Within rev-vdW-DF2, the band of the symmetric Si-H stretch of SiH3 bonded to Si (one mode per cell) at the reacting site before the step SiH3* → SiH* + H2(g) (at two bonded surface atoms (Si-SiH3 and Si-H)) on otherwise hydrogen-covered silicon (110) face (computational cell 1.3 nm² in area) (remark: not checked against measurements) is found to have a per-cell infrared absorption intensity for light polarized normal to the surface of 28 km/mol.
The band of the O-H stretch of weakly hydrogen-bonded OH bonded to Si (the lower in wavenumber of 2 such; one mode per cell) at the reacting site before the step Hf-O-H* + HfCl4 → Hf-O-HfCl3* + HCl (earlier: HfCl4 binds at O-H and loses Cl as HCl, then H2O replaces the grafted group's Cl with OH, releasing HCl (three times)) on hydroxylated α-cristobalite SiO2(101) (single silanols, 4.9 OH/nm²) (computational cell 1.6 nm² in area) was studied in PBEsol (remark: not checked against measurements; rough, from few k-points), where its in-plane IR intensity per cell (x + y) equals 530 km/mol.